Simulation summary

With r2SCAN meta-GGA, we obtain for Cu4MnHgGe2Te8 (Amm2) a mean distance from Mn to its 4 nearest neighbours of 2.752 Å.